Computed values

* ordered Ge0.75Sn0.25 (P-6m2, No. 187): DFT (r2SCAN) E_f 0.06 eV per atom